PBEsol predicts that NiAs-type TiS has an electron-phonon resistivity at 300 K of 35.2 micro-ohm cm.
PBEsol gives LuTiN₂ (lutetium titanium nitride) (R-3m) (in the YTiN₂ lattice) an electron-phonon resistivity at 300 K of 21.7 micro-ohm cm.
r²SCAN gives TiTa₂Mo₃ intermetallic (Cmm2) an electron-phonon resistivity at 300 K of 28.4 micro-ohm cm.
PBEsol gives Ca₂Sb (calcium antimonide) (P4/nmm) (in the Y₂Sb lattice) (remark: doubtful) an electron-phonon resistivity at 300 K of 193.4 micro-ohm cm.
r²SCAN predicts that Zr6CdGa (Pm-3) has an electron-phonon resistivity at 300 K of 29.7 micro-ohm cm.
PBEsol predicts that MoCuNi₂ intermetallic (Pmm2) has an electron-phonon resistivity at 300 K of 30.7 micro-ohm cm.
PBEsol predicts that ScPdAg intermetallic (Cmcm) (in the ScPdZn lattice) has an electron-phonon resistivity at 300 K of 17.8 micro-ohm cm.
PBEsol predicts that CaYTiPt₂ intermetallic (I-4m2) (in the CaScTiPt₂ lattice) has an electron-phonon resistivity at 300 K of 61.7 micro-ohm cm.
PBEsol gives Zr₂AsP (R3m) (remark: doubtful) an electron-phonon resistivity at 300 K of 35.9 micro-ohm cm.
r²SCAN predicts that IrZn₆ intermetallic (Fm-3m) has an electron-phonon resistivity at 300 K of 35.6 micro-ohm cm.
r²SCAN gives Si₂CGe (P6₃mc) (under biaxial strain of -2.25% in the (0001) plane) an electron-phonon resistivity at 300 K of 37.3 micro-ohm cm.
PBEsol predicts that Mg₄SnSb (magnesium tin antimonide) (P4/mmm) has an electron-phonon resistivity at 300 K of 24.4 micro-ohm cm.
PBEsol predicts that TiZr2Al (I4/mmm) (on the lattice of ScZr2Al) has an electron-phonon resistivity at 300 K of 53.0 micro-ohm cm.
r²SCAN gives Ti₂PtPdGa₂ intermetallic (P-6m2) an electron-phonon resistivity at 300 K of 27.3 micro-ohm cm.
r²SCAN gives LiAu₂ZnAl intermetallic (P3m1) (in the MgAu₂ZnAl lattice) an electron-phonon resistivity at 300 K of 13.7 micro-ohm cm.
PBEsol predicts that W₂VSi₂ (tungsten vanadium silicide) (P4/mbm) has an electron-phonon resistivity at 300 K of 82.4 micro-ohm cm.